1. formation of 2 H* from surface-bound H2 on the (10-15) facet of Ru with C2H5 already adsorbed at an areal density of 5.9 nm⁻², simulation cell of 1.35 nm² in the surface plane: RPBE//rev-vdW-DF2 (remark: the layer rearranges into a lower form than its reference; the barrier may be too high, as the path starts above the reactants' lowest state; counts from the reactant's rearranged layer; the top may be too high, as its layer is in a higher form than the reactant's; the search may have missed a lower arrangement of the layer) activation energy of the reverse reaction from the separately adsorbed products 1.68 eV
2. HCOOH(a) → HCOO(a) + H(a) on the Mo(110) surface with a preadsorbed oxygen density of 6.2 atoms/nm², simulation cell of 1.12 nm² in the surface plane: rev-vdW-DF2 (remark: this method missed its lab check on clean surfaces' barriers; the barrier may be too high, as the path starts above the reactants' lowest state) activation energy of the reverse reaction from the separately adsorbed products 1.62 eV, difference in gas-referenced transition-state energy between the covered and clean surfaces (covered − clean) 0.42 eV
3. Si2Cl6(ads) → SiCl2SiCl3(ads) + Cl(ads) on CoSi2(111) (Si termination, Co precoverage 2.7 nm⁻²), simulation cell of 1.12 nm² in the surface plane: rev-vdW-DF2 (remark: this method missed its lab check on clean surfaces' barriers; an adsorbate has partly split; DFT didn't follow the whole path; the saddle is mainly another motion than the bond's breaking) activation energy of the reverse reaction from the separately adsorbed products 1.72 eV
4. the reaction Ni(iPr-dad)2* → Ni(CH3CH(CH3)NCHCHNC(CH3)CH3)(iPr-dad)* + H* on Ni/Si-terminated NiSi(111) precovered with 13.0 Si per nm², 1.54 nm² cell, iPr-dad: 1,4-diisopropyl-1,4-diazabutadiene: optB88-vdW//rev-vdW-DF2 (remark: the same calculation in rev-vdW-DF2 missed its lab check on clean surfaces' barriers; the surface itself rearranges; the search may have missed a lower arrangement of the layer) activation energy of the reverse reaction from the separately adsorbed products 2.42 eV
5. reaction C2H2* → 2 CH* on Si-terminated tetragonal MoSi2(112) precovered with 7.3 Si per nm², simulation cell of 1.24 nm² in the surface plane: rev-vdW-DF2 (remark: this method missed its lab check on clean surfaces' barriers; the barrier may be too high, as the path starts above the reactants' lowest state; the surface itself rearranges; counts from the reactant's rearranged layer; the top may be too high, as its layer is in a higher form than the reactant's; the search may have missed a lower arrangement of the layer) activation energy of the reverse reaction from the separately adsorbed products 1.61 eV, transition-state energy referenced to the vapor-phase reactant -0.60 eV, difference in gas-referenced transition-state energy between the covered and clean surfaces (covered − clean) 0.64 eV
6. bond-breaking step NH3* → NH2* + hydrogen adatom on iridium (111) with a preadsorbed NH density of 7.8 nm⁻², simulation cell of 1.03 nm² in the surface plane: RPBE//rev-vdW-DF2 activation energy of the reverse reaction from the separately adsorbed products 0.80 eV, transition-state energy referenced to the vapor-phase reactant 1.37 eV, difference in gas-referenced transition-state energy between the covered and clean surfaces (covered − clean) 0.73 eV
7. HCl* dissociation into Cl* and H* on N-covered Rh(111) (6.0 N atoms nm⁻²), simulation cell of 1.01 nm² in the surface plane: rev-vdW-DF2 (remark: this method missed its lab check on clean surfaces' barriers; the layer rearranges into a lower form than its reference; the layer has a lower arrangement that the search missed) activation energy of the reverse reaction from the separately adsorbed products 0.69 eV
8. the reaction HCO* → CH* + O* on Co/Si-terminated CoSi(100) precovered with 13.7 Si per nm², 1.17 nm² cell: optB88-vdW//rev-vdW-DF2 (remark: the same calculation in rev-vdW-DF2 missed its lab check on clean surfaces' barriers; the barrier may be far too high, as the path may not begin at the reactant's lowest pose) activation energy of the reverse reaction from the separately adsorbed products 2.47 eV
9. splitting of Al(CH3)3* into Al(CH3)2* and CH3* on the aluminum-terminated (001) face of theta-CuAl2 after preadsorption of 21.9 copper atoms per square nanometer, simulation cell of 1.46 nm² in the surface plane: optB88-vdW//rev-vdW-DF2 (remark: the same calculation in rev-vdW-DF2 missed its lab check on clean surfaces' barriers; the surface itself rearranges; the layer rearranges into a lower form than its reference; an adsorbed state may be short-lived; the layer has a lower arrangement that the search missed; the barrier may be too high, as the path starts above the reactants' lowest state; counts from the reactant's rearranged layer; the top may be too high, as its layer is in a higher form than the reactant's; the layer is metastable; the products may have a lower form, or attract; the top lies below the separated reactants or products) activation energy of the reverse reaction from the separately adsorbed products -0.19 eV
10. reaction Si2H6* → 2 SiH3* on Si-terminated C54-TiSi2(111) precovered with 3.7 N(CH3)2 per nm², simulation cell of 1.36 nm² in the surface plane: r2SCAN+rVV10//rev-vdW-DF2 (remark: the same calculation in rev-vdW-DF2 missed its lab check on clean surfaces' barriers; the layer rearranges into a higher form than its reference, and a lower one may exist) activation energy of the reverse reaction from the separately adsorbed products 0.89 eV, transition-state energy referenced to the vapor-phase reactant 0.44 eV
11. reaction Ni(acac)* → Ni* + acac* on Al/Ni-terminated NiAl(110) precovered with 6.4 O per nm², 0.94 nm² cell, acac: acetylacetonate: rev-vdW-DF2 (remark: this method missed its lab check on clean surfaces' barriers; the saddle has no imaginary mode on a rigid slab; the search may have missed a lower arrangement of the layer) activation energy of the reverse reaction from the separately adsorbed products 0.36 eV, difference in gas-referenced transition-state energy between the covered and clean surfaces (covered − clean) -0.43 eV